First-principles data

Compound & Symmetry & Case & Theory & Theoretical E_gap [eV] & observed \\
\hline
arsenic selenide & C2/m & ultrathin sheet, 2-layer stack & SCAN & 0.94 & bulk As2Se3 (amorphous): optical gap = 1.8 eV (bulk glass) \\
table salt & - & - & HSE06 hybrid DFT & 6.56 & band gap = 8.5 eV (NaCl type) \\
LiBeAs & - & (100) film, about 9 Å thick (on the ordered crystal's own axes) & r2SCAN meta-GGA & 1.43 & - \\
SrMgSeTe & R3m & - & AM05 & 1.92 & - \\
corundum-type rhodium sesquioxide(0001) slab & - & slab thickness = 9.2 Å & PBE0@PBE & 2.39 & bulk Rh2O3 (I, R-3c): band gap = 1.4 eV \\
AlBNP & Cm & - & DFT (PBEsol) & 0.00 & - \\
corundum-type In2O3 & R-3c & (0001) surface, 12.3 Å film & GLLB-SC & 3.06 & bulk In2O3 (corundum type, R-3c): band gap = 3.0 eV (approximate) \\
W2MoSi6(0 0 1) slab & Immm & slab thickness = 19.4 Å & r2SCAN meta-GGA & 0.00 & - \\